- Zr2PI2 (P-3m1): PBEsol resistivity ρ at 300 K 35 uOhm cm
- Pd2AuIn (I4/mmm): PBEsol resistivity ρ at 300 K 4 uOhm cm
- ZrCuSiP (P4/nmm): r2SCAN resistivity ρ at 300 K 16 uOhm cm
- Na2MgP (P4/nmm): r2SCAN resistivity ρ at 300 K 13 uOhm cm
- RbRhP (P4/nmm): PBEsol resistivity ρ at 300 K 28 uOhm cm
- rock-salt lanthanum monosulfide (Fm-3m): r2SCAN resistivity ρ at 300 K 17 uOhm cm; vs experiment: resistivity 30 μΩ cm (NaCl type)
- Ni3Be2Si3 (R3m): r2SCAN resistivity ρ at 300 K 10 uOhm cm
- BaPd2P2 (P4/mmm): r2SCAN resistivity ρ at 300 K 17 uOhm cm
- HfBeSi (P63/mmc): r2SCAN resistivity ρ at 300 K 13 uOhm cm
- LuGaAl2 (P4/mmm): PBEsol resistivity ρ at 300 K 9 uOhm cm
- Ni2AlSi (P4/mmm): PBEsol resistivity ρ at 300 K 8 uOhm cm
- BaIn2Al2 (I4/mmm): r2SCAN resistivity ρ at 300 K 17 uOhm cm
- ZrNiSi3 (Cmmm): r2SCAN resistivity ρ at 300 K 36 uOhm cm
- ScPt5Al2 (I4/mmm): PBEsol resistivity ρ at 300 K 12 uOhm cm
- SrZnAl2Si (I4mm): r2SCAN resistivity ρ at 300 K 30 uOhm cm
- Pd5HgAs (P4/mmm): r2SCAN resistivity ρ at 300 K 9 uOhm cm
- CaNiBN (P4/nmm): r2SCAN resistivity ρ at 300 K 48 uOhm cm
- KPdH2 (Cmcm): r2SCAN resistivity ρ at 300 K 66 uOhm cm
- rock-salt thorium mononitride (Fm-3m): r2SCAN resistivity ρ at 300 K 21 uOhm cm; vs experiment: resistivity 20 μΩ cm (fcc)
- HfSiSe (hafnium silicon selenide) (P4/nmm): PBEsol resistivity ρ at 300 K 18 uOhm cm
- NaLi2S (P-3m1): PBEsol resistivity ρ at 300 K 39 uOhm cm
- LaNiGe2Si (I4mm): r2SCAN resistivity ρ at 300 K 14 uOhm cm
- Zr2SiSb3 (P-4m2): r2SCAN resistivity ρ at 300 K 30 uOhm cm
- BaIr2P2 (I4/mmm): PBEsol resistivity ρ at 300 K 36 uOhm cm